DFT results

1. the gas-phase dissociative electron attachment e⁻ + Mo(dmae)2 → Mo(dmae)⁻ (rearranged) + dmae, dmae: 2-dimethylaminoethoxo: B2GP-PLYP-D3(BJ)//ωB97X-D3(BJ) (remark: not checked against measurements; a ground state's spin is unsure) reaction threshold energy from thermochemistry at 0 K 5.09 eV
2. O at an interstitial site in amorphous In-Zn oxide (In:Zn = 1:2 at. ratio), at a site where it rests at charge 0 as a peroxide ion, with O bonded to In at 2.18 Å, In at 2.23 Å, In at 2.32 Å, and O bonded to Zn at 2.02 Å, Zn at 2.05 Å, Zn at 2.27 Å: HSE06 (remark: a learned potential made the glass; not checked against measurements, and a related check on crystals missed; a single hole may be bound too weakly; one site in one model; includes a lasting rearrangement of the glass; a lower form of another sort isn't counted) (0/-) thermodynamic transition level below the conduction band edge 0.00 eV, (-/2-) thermodynamic transition level below the conduction band edge 1.09 eV, (0/-) thermodynamic transition level above the valence band edge 1.93 eV, (-/2-) thermodynamic transition level above the valence band edge 0.84 eV
3. gas-phase dissociative ionization e⁻ + MoCl2(OMe) → MoCl2 + OCH3⁺ (rearranged) + 2 e⁻: CCSD(T)//ωB97X-D3(BJ) (remark: not checked against measurements) reaction threshold energy from thermochemistry at 0 K 11.09 eV
4. surface decomposition of MoOCl4* to MoCl4* + O* on the Si termination of Mo3Si(110): optB88-vdW//rev-vdW-DF2 (remark: the same calculation in rev-vdW-DF2 missed its lab check) forward barrier E_a,fwd, referenced to the adsorbed reactant 0.46 eV, TS energy vs. gas-phase reactant -3.04 eV
5. freestanding HfO2 membrane with (101) faces and 8 cation layers, derived from the polar oIII polymorph (Pca2_1), polarized along c, with Cl⁻ and H⁺ adsorbed on the positive and negative surfaces respectively, each at a coverage of 1 per 36 Å²: HSE06 on r2SCAN+rVV10 geometries (remark: not checked against measurements) surface energy per unit area (mean of both faces, relative to the crystal and free HCl at 0 K) 1.14 J/m^2, energy with respect to the bulk monoclinic (P21/c) phase and isolated HCl at 0 K 396.9 meV per cation, E(parent bulk) − E(monoclinic P21/c bulk) 72.4 meV per cation, energy of reaction of the pristine film with HCl, per charge pair formed on its faces (negative if exothermic) -3.545 eV
6. added fluorine atom in amorphous Ta2N, single cell, lowest-energy site, Ta neighbors at 2.21, 2.32, 2.71 and 2.78 Å: r2SCAN (remark: a most stable site has a host atom moved to another place, and a lower one may have been missed; a learned potential made the glass) Bader atomic charge q(F) -0.81 e, approx. partial volume V_F 11.7 Å3, Δr_max over all host atoms (found for N) 2.02 angstrom
7. interstitial H in amorphous InGaZnO4 (cooled at 3 K/ps), charge +1, as a hydroxyl whose O is bonded to Zn at 1.97 Å, Zn at 2.09 Å, In at 2.18 Å, with the next O 1.44 Å from H: r2SCAN (remark: a learned potential made the glass; this method's wavenumbers just missed their lab check) harmonic ν(O-H) 2573 cm^-1, O-H bond length 1.022 angstrom, Bader atomic charge of H 0.64 e
8. otherwise H-covered Si(001)-2×1, band of the wag of SiH2 bonded to Ge and Si (one mode per cell) at the reacting site after the step Si2H6(g) → Si2H5* + H* (at the two atoms of one dimer (bare Si and bare Ge)), 2.4 nm² cell: rev-vdW-DF2 (remark: not checked against measurements; the product may have lower forms) IR intensity per cell from the dynamic dipole normal to the surface 45 km/mol